Calculated properties

TiZrGe₂Si₂ (F222), (110) surface, slab thickness = 4.4 Å by DFT (PBE) => electronic density of states near the Fermi level (within about 0.2 eV) 0.527 states/eV per atom
natisite-type TiLi₂GeO₅ by DFT (PBE) (remark: doubtful: it includes the strain energy of another functional's geometry) => formation energy per atom -2.30 eV/atom
Ga2AlAs3 (Cm), neutral As-on-Al antisite, 30-atom cell by DFT (PBE) (remark: doubtful) => calculated largest gap near E_F 0.488 eV, calculated occupied-unoccupied gap 0.488 eV
HfTiCN (R3m), S dopant on a C site (SC), site fraction 1/7 by r2SCAN meta-GGA => electronic density of states near the Fermi level (within about 0.4 eV) 0.284 states/eV per atom
Rb₂ClBr (P4/mmm), (110) surface, slab thickness = 8.7 Å by DFT (PBE) => electron affinity χ 1.55 eV
YZnAsO (P4/nmm), (100) surface, 7.9 Å film by HSE06@PBE => ionisation energy 4.09 eV
ZrTa2C3 (I4/mmm) by DFT-LDA (remark: doubtful: it includes the strain energy of another functional's geometry) => formation energy per atom -0.82 eV/atom
IrNiSi2 (Pmn21), neutral Si vacancy (site 2 of 2), 32-atom cell, from the pure elements by PET-OMat-S (machine-learned potential) => defect formation energy 2.56 eV
titania(B), (100) surface, slab thickness = 5.9 Å by DFT (PBE) => surface energy 0.37 J m⁻²; vs experimental value: TiO2 (rutile, P42/mnm): mean surface energy = 2.2 J/m² (calorimetry)
Cu2InAlO4 (C2/m), (010) surface, 4.6 Å film by DFT (PBE) => electron affinity χ 4.34 eV
cubic cobalt monogermanide, Zn dopant on a Ge site (ZnGe), site fraction 1/16 by DFT (PBEsol) => unit-cell edge length a 4.574 Å, mean dopant-site bond length (CN = 13) 2.635 Å, relative change in mean atomic volume -0.084 %
rutile MoO2 (P42/mnm), (001) surface, 6.4 Å film by DFT (PBE) => calculated band-gap energy 0.00 eV
HgCdTe₂ (P3m1), (11-20) surface, slab thickness = 9.2 Å by PBE+D3(BJ) => ionisation energy 5.14 eV
rutile ZnF2 (P42/mnm), (110) surface, 10.2 Å film by TPSS (remark: doubtful: it includes the strain energy of another functional's geometry) => surface energy 0.39 J m⁻²
TiHf₂S₆ (C2/m), Cl dopant on a S site (ClS) (next to 2 Hf and 1 Ti), site fraction 1/18 by PBE+D3(BJ) => calculated largest gap near E_F 0.614 eV, calculated occupied-unoccupied gap 0.000 eV
PtRu₃ (Imm2), neutral antisite Ru on the Pt sublattice (RuPt), 36-atom simulation cell, Ru-rich chemical potentials by WC (remark: doubtful: it includes the strain energy of another functional's geometry) => defect formation energy -0.20 eV
AlGaSeS₂ (Cm) by DFT (PBE) (remark: doubtful) => hole effective mass (harmonic mean over directions) 0.890 m_e
AlAg₃ (I4/mmm) by WC => electronic density of states near the Fermi level (within about 0.2 eV) 0.295 states/eV per atom, average Fermi velocity 10.92 10⁵ m/s
Zn₂HgSeTe₂ (Imm2), (100) surface, slab thickness = 6.4 Å by DFT (PBE) => electron affinity χ 3.81 eV
Al₂CuRh (C2/m), (010) surface, slab thickness = 4.3 Å by DFT (PBEsol) => surface energy 1.91 J m⁻²
beta-silicon nitride, C dopant on a N site (CN) (site 2 of 2), site fraction 1/16 by r2SCAN meta-GGA => total magnetization of the cell 0.999 μ_B, max. atomic spin moment m_s 0.387 μ_B
Al₂Ga₂As₃P (Pm) by WC => formation energy per atom -0.41 eV/atom
ruthenium(III) bromide (P6₃/mcm), neutral interstitial H (Hᵢ), 24 atoms per supercell by PBE+D3(BJ) (remark: doubtful) => electronic density of states near the Fermi level (within about 0.4 eV) 0.447 states/eV per atom
Ru₂LaP₂ (I4/mmm), (101) surface, slab thickness = 11.3 Å by r2SCAN+rVV10 (remark: doubtful: it includes the strain energy of another functional's geometry) => surface energy 1.83 J m⁻²